First-principles data

We ran r2SCAN + Landauer transport on Sn at the (21-31) twin boundary in hcp Ru (substituting for Ru, 1.07 solute atoms per nm²) (remark: this method missed its lab check on pure metals' clean boundaries; may not be converged) and found that its specific resistance added to the clean boundary's is 0.029 fΩ m², its specific resistance is 0.797 fΩ m², its mean electron reflection probability is 54.7 % and its Landauer conductance per area is 0.6868 ×10¹⁵ S/m².